{"compound": "AgCuCdSiSe4", "space_group": "I-4", "method": "HSE06", "remark": "without LO-TO splitting", "highest optical phonon frequency at Γ [cm^-1]": 416}
{"compound": "CuInSiTe3Se", "space_group": "P1", "method": "PET-OMAD-S (machine-learned potential)", "bulk modulus K [GPa]": 36}